Calculated properties

## 1T-NbS₂
r²SCAN+rVV10 results
shear modulus G: 32.8 GPa
tensile modulus: 79.9 GPa
Poisson's ratio: 0.22
theoretical density: 4.47 g cm⁻³
inverse volume compressibility: 39.0 GPa
elastic anisotropy (universal index): 3.4
experimental value: NbS2 (phase not stated): bulk modulus = 57 GPa; NbS2 (rhombohedral, R3m): density = 4.4 g/cm³ (298 K)

## C₈H₁₂N₂S₄ (space group P2₁/c)
r²SCAN+rVV10 results
Vzz at the N nucleus: -6.72 ×10²¹ V/m²
electric field gradient asymmetry η at the nitrogen nucleus: 0.44
magnitude of CQ(N): 3.32 MHz
maximum nitrogen nuclear quadrupole resonance (NQR) frequency: 2.85 MHz